{"formula": "WCo2Ni", "sg": "I-4m2", "case": "(100) surface, 5.3 Å thick", "xc": "GGA-PBEsol", "total magnetic moment per atom [Bohr magnetons per atom]": 0.38}